Simulation summary

rVV10 predicts that Cu2CrS4 [P-42m] has an incompressibility of 32 GPa.
BLYP+D3 gives a 2D sheet of indium gallium chloride (InGaCl6) an EA of 4.41 eV.
r2SCAN0 predicts that a neutral Hg-site vacancy (site 1 of 2) in Hg2Zn5S6Te [No. 160] (42-atom simulation cell) has a calculated maximum bandgap in the neighbourhood of the Fermi energy of 1.444 eV, a calculated highest occupied to lowest unoccupied eigenvalue gap of 0.000 eV and a maximum site-projected spin moment of 0.119 Bohr magnetons.
PET-MAD-S 1.6 (machine-learned potential) gives magnesium silver indium selenide (Mg2AgInSe4) [No. 121] an elastic constant C44 of 22.06 GPa, a Voigt-Reuss-Hill Poisson ratio ν_VRH of 0.355, a longitudinal wave speed cL in a polycrystal of 3.868 km/s, a transverse sound velocity vt of the polycrystalline aggregate of 1.832 km/s and a Debye characteristic temperature from elastic data of 204.3 K.